Within LAK, a (110) slab of c-boron arsenide (15.2 Å thick) is found to have a calculated band gap of 0.73 eV. Experiment gives BAs (cubic, F-43m) a band gap of 2.1 eV (single crystal, (110) face, approximate, interior of cleaved surface, p-type, possible tip-induced band bending, scanning tunnelling spectroscopy).

Within r²SCAN, a (010) slab of In3P2Sb (Imm2, orthorhombic) (6.4 Å thick) is found to have a surface energy of 0.72 J/m².

A (100) slab of RuSeTe (Pmn2_1, orthorhombic) (3.9 Å thick) was studied in RPBE, where its work function equals 4.51 eV.

Within GGA-PBEsol, the (110) surface of Mg2Si (Fm-3m) (9.0 Å film) (remark: doubtful: it includes the strain energy of another functional's geometry) is found to have a surface energy of 0.86 J/m².

Within LDA, a (010) slab of ordered Hf0.5Zr0.5O2 (Pc, monoclinic) (15.1 Å thick) is found to have a surface energy of 2.25 J/m².

Within GGA-PBEsol, HfZrTi6O16 (Pmmm, orthorhombic) is found to have an energy of formation of -3.17 eV per atom.

ordered Ga0.5In0.5N (P3m1, trigonal) was studied in SevenNet-0+D3(BJ) (machine-learned potential), where its elastic constant C44 equals 54.90 GPa, its Poisson's ratio (Hill average) equals 0.319, its longitudinal speed of sound in a polycrystal equals 6.035 km/s, its transverse speed of sound in a polycrystal equals 3.113 km/s and its elastic Debye temperature equals 435.0 K.

Within PET-OMAD-S (machine-learned potential), a sheet of Mo3Te2Se4 (remark: doubtful: the cell and its end members may not have kept one structure) is found to have an energy of mixing from MoTe2 and MoSe2 as such sheets of 2.342 meV/atom.

ordered Nb0.25Ta0.75Se2 (C2/m, monoclinic) was studied in PET-OMat-S (machine-learned potential), where its elastic Debye temperature equals 303.1 K.

TiNbCN (R3m, rhombohedral) was studied in GGA-PBEsol, where its lattice constant a equals 3.061 Å and its lattice constant c equals 15.10 Å.

An ultrathin sheet of TiSSe (P6_3mc, hexagonal) (4-layer stack) was studied in LDA, where its density of states within about 0.2 eV of the Fermi level equals 0.276 states/eV per atom.

A (100) slab of Ni2MnGa (I4/mmm, tetragonal) (3.7 Å thick) was studied in vdW-DF-C09 (remark: doubtful: it includes the strain energy of another functional's geometry), where its surface energy equals 2.51 J/m².

Within GGA-PBEsol, Ru2CoNi (Pmmm) is found to have a density of states within about 0.2 eV of the Fermi level of 1.249 states/eV per atom, a mean Fermi velocity of 3.588 10⁵ m/s, a spin polarisation near the Fermi level of -5.36 %, a shear modulus (Hill average) of 151.5 GPa, a Young's modulus (Hill average) of 387.5 GPa and a largest spin moment on one atom of 0.898 μB.

Within BLYP, Au substituting for Cu (site 3 of 3) in Pd3Cu3In2 (Pmm2) (8.33% Au) is found to have a density of states within about 0.4 eV of the Fermi level of 0.328 states/eV per atom.

A neutral As-on-Cu antisite in SrCu2As2 (I4/mmm) (25-atom cell, from the pure elements) was studied in PET-OMAD-S (machine-learned potential), where its defect formation energy equals 1.59 eV.

Within GGA-PBEsol, a (001) slab of α-cristobalite silicon dioxide (8.8 Å thick) is found to have a mean distance to the nearest neighbour of 1.591 Å, a distance between the film's outermost nuclei of 7.851 Å and a shortest distance between two atoms of 1.520 Å.